DFT results

an O vacancy near the interface of amorphous SiO2 on amorphous InGaZnO4 (model 2), 6.6 Å into the amorphous InGaZnO4 from interface 1 by hybrid DFT (HSE06) (remark: one site in one model; one charge is only metastable; the defect moves or rebonds away from this site; a lower structure may be missing; this method missed its lab check) -> E(+2/+1) − EV, with EV of amorphous InGaZnO4 5.63 eV, E(+2/0) − EV, with EV of amorphous InGaZnO4 3.80 eV